Calculated properties

Task: estimate the AM05 result for HfPdHg2 in P4/mmm.
Answer: density of states N(E) averaged over approximately EF ± 0.2 eV 0.823 states/eV per atom

Task: estimate the PBEsol result for Co7Pd2 in P-31m.
Answer: density of states N(E) averaged over approximately EF ± 0.2 eV 0.910 states/eV per atom, spin polarisation in the vicinity of the Fermi level -69.23 % and maximum site-projected spin moment 1.832 Bohr magnetons

Q: What does PBEsol give for MoFeGa in I4mm (remark: doubtful)?
A: The density of states N(E) averaged over approximately EF ± 0.2 eV is 0.736 states/eV per atom, the mean Fermi velocity ⟨vF⟩ is 3.015 10⁵ m/s, the GH is 100.0 GPa, the VRH-averaged elastic modulus E is 261.6 GPa, the stiffness matrix element C11 is 342.6 GPa and the stiffness matrix element C12 is 142.9 GPa.

Task: estimate the HSE06 result for ScOs2 in Fd-3m.
Answer: density of states N(E) averaged over approximately EF ± 0.2 eV 0.726 states/eV per atom

Task: estimate the r2SCAN result for TiVMo2N2 in Amm2.
Answer: density of states N(E) averaged over approximately EF ± 0.2 eV 0.588 states/eV per atom

Q: What does PBEsol give for GaBi3Se2Te4 in Imm2?
A: The density of states N(E) averaged over approximately EF ± 0.2 eV is 0.572 states/eV per atom.

Task: estimate the r2SCAN+rVV10 result for CuNiSn in P-62m.
Answer: density of states N(E) averaged over approximately EF ± 0.2 eV 0.428 states/eV per atom

Task: estimate the r2SCAN result for VCrPt6 in P4/mmm (+1.5% biaxial strain in the (001) plane).
Answer: density of states N(E) averaged over approximately EF ± 0.2 eV 0.983 states/eV per atom, spin polarisation in the vicinity of the Fermi level 45.80 %, maximum site-projected spin moment 3.407 Bohr magnetons and ⟨σ∥⟩ (tension positive) 4.544 GPa

Q: What does HSE06 give for cubic Nb3Sn (remark: doubtful: the cell's symmetry or starting geometry may have kept it from a lower structure)?
A: The density of states N(E) averaged over approximately EF ± 0.2 eV is 1.238 states/eV per atom.

Q: What does MS-B86bl give for Co2AlSi2 in P-3m1 (+3.38% [1-100]/[11-20] shear strain)?
A: The density of states N(E) averaged over approximately EF ± 0.2 eV is 0.291 states/eV per atom.

Task: estimate the r2SCAN result for L21 MnNi2Sb (uniaxial strain ∥ [001]: +2%).
Answer: density of states N(E) averaged over approximately EF ± 0.2 eV 0.477 states/eV per atom, mean Fermi velocity ⟨vF⟩ 4.934 10⁵ m/s, spin polarisation in the vicinity of the Fermi level -14.84 % and maximum site-projected spin moment 3.847 Bohr magnetons

Q: What does PBEsol give for Ag2In2GaSn3 in C222 (biaxially strained by -1% in the (100) plane)?
A: The density of states N(E) averaged over approximately EF ± 0.2 eV is 0.372 states/eV per atom.

Task: estimate the PBEsol result for Mn5Pt in C2/m (remark: doubtful).
Answer: density of states N(E) averaged over approximately EF ± 0.2 eV 1.007 states/eV per atom, spin polarisation in the vicinity of the Fermi level 20.70 %, GH 122.7 GPa, VRH-averaged elastic modulus E 296.5 GPa, maximum site-projected spin moment 2.087 Bohr magnetons and Poisson's ratio from the Hill-averaged bulk and shear moduli 0.208

Q: What does PBEsol give for Si2CGe in Pmc21 (biaxially strained by -1.5% in the (100) plane)?
A: The density of states N(E) averaged over approximately EF ± 0.2 eV is 0.062 states/eV per atom, the E_strain is 6.255 meV atom⁻¹ and the ⟨σ∥⟩ (tension positive) is -4.627 GPa.

Task: estimate the LDA (VWN) result for MnPt7 in I4/mmm.
Answer: density of states N(E) averaged over approximately EF ± 0.2 eV 1.167 states/eV per atom, spin polarisation in the vicinity of the Fermi level 24.70 % and maximum site-projected spin moment 3.552 Bohr magnetons

Q: What does BLYP give for Lu2O in P-3m1?
A: The density of states N(E) averaged over approximately EF ± 0.2 eV is 1.052 states/eV per atom and the mean Fermi velocity ⟨vF⟩ is 2.841 10⁵ m/s.

Task: estimate the r2SCAN+D3(BJ)-ATM+SOC result for TaSbRh6 in P4/mmm (uniaxial strain ∥ [110]: -3.6%).
Answer: density of states N(E) averaged over approximately EF ± 0.2 eV 0.585 states/eV per atom

Q: What does PBEsol give for Ni3CuAl3 in R3m?
A: The density of states N(E) averaged over approximately EF ± 0.2 eV is 0.940 states/eV per atom.

Q: What does AM05 give for Hf4FeCuP2 in Pm (+2% uniaxial strain along [001])?
A: The density of states N(E) averaged over approximately EF ± 0.2 eV is 0.622 states/eV per atom.

Task: estimate the LDA result for FeNi5 in Pmmm (+1.12% shear strain between [001] and [010]).
Answer: density of states N(E) averaged over approximately EF ± 0.2 eV 1.180 states/eV per atom, spin polarisation in the vicinity of the Fermi level -69.18 % and maximum site-projected spin moment 2.633 Bohr magnetons

Task: estimate the optB88-vdW result for InB4P4Sb in Imm2.
Answer: density of states N(E) averaged over approximately EF ± 0.2 eV 0.074 states/eV per atom

Q: What does TASK give for Ti2Pt3 in Cmcm (uniaxial strain ∥ [001]: +0.8%)?
A: The density of states N(E) averaged over approximately EF ± 0.2 eV is 0.536 states/eV per atom.

Task: estimate the MS-B86bl result for Mo4W5 in P-3m1.
Answer: density of states N(E) averaged over approximately EF ± 0.2 eV 0.502 states/eV per atom

Task: estimate the PBEsol result for Rh2MnGa in Fm-3m.
Answer: density of states N(E) averaged over approximately EF ± 0.2 eV 0.612 states/eV per atom, mean Fermi velocity ⟨vF⟩ 2.201 10⁵ m/s, spin polarisation in the vicinity of the Fermi level 86.54 % and maximum site-projected spin moment 3.288 Bohr magnetons